According to r2SCAN+rVV10, a BaHfN2(100) slab (#129) (atoms: as cut) has a semilocal ionisation energy of 3.45 eV and a semilocal electron affinity of 1.83 eV.